Computed values

## gaseous Hf(OiPr)3, name: triisopropoxohafnium
ωB97X-D3(BJ) results
central atom–ligand distance d(Hf–O): 1.931 Å
smallest oxygen–hafnium–oxygen angle: 119 degrees
maximum O-Hf-O angle: 120 degrees

## transition state of the gas-phase reaction Hf(CH3O)3Cp + Si(NH2)4 → Hf(CH3O)2(NH2)Cp + Si(NH2)3(OCH3), singlet path, step 2 of 2; second reactant: a molecular model of an amino group; surface modeled: silicon nitride
ωB97X-D3(BJ) results
remark: another of the model's groups binds in the highest saddle, which may lie too low
hafnium–oxygen distance for the bond that the reaction cleaves: 2.38 Å
bond order (Mayer) of the Hf–O bond broken on going from reactants to products: 0.27
silicon–nitrogen distance for the bond that the reaction cleaves: 2.68 Å
bond order (Mayer) of the Si–N bond broken on going from reactants to products: 0.18
hafnium–nitrogen distance for the bond that the reaction forms: 2.19 Å
Mayer bond index of the Hf-N bond that the reaction creates: 0.85

## third transition state in the aqueous cleavage of the Hf-O bond of HfF3-OSi(OH)3 (a cluster model of a silicate of Hf) by HF, 3 further explicit waters, etchant at 1 mol/L, a path on which the metal first binds the new group; at this point: H transfer
B3LYP-D4/C-PCM results
r(Hf–O_leaving): 2.200 Å
magnitude of the imaginary vibrational frequency: 527 cm^-1

## first transition state in the aqueous cleavage of the Hf-O bond of HfF3-OSi(OH)3 (a cluster model of a silicate of Hf) by HF2⁻, 3 further explicit waters, etchant at 1 mol/L, a path on which the metal first binds the new group; at this point: Hf-F forms
B3LYP-D4/C-PCM results
r(Hf–O_leaving): 2.027 Å
magnitude of the imaginary vibrational frequency: 116 cm^-1
Hf···F distance for the bond being formed: 2.915 Å
∠(incoming group···central atom–leaving group): 81 degrees